DFT results

[DFT-PBE] Al2Mo3Ti3C4 in P3m1, at 5 gigapascals: density of states within about 0.4 eV of the Fermi level = 0.417 states/eV per atom
[DFT-r2SCAN] Al5W in P6_322: density of states within about 0.4 eV of the Fermi level = 0.160 states/eV per atom, shear modulus (Hill average) = 112.2 GPa, Young's modulus (Hill average) = 265.6 GPa, elastic constant C11 = 274.5 GPa, elastic constant C12 = 71.48 GPa, elastic constant C13 = 63.32 GPa
[DFT (LDA)] As2ScB3N6 in P3m1, at 8 gigapascals: density of states within about 0.4 eV of the Fermi level = 0.256 states/eV per atom
[DFT-PBEsol] La2C3 in I-43d: density of states within about 0.4 eV of the Fermi level = 0.528 states/eV per atom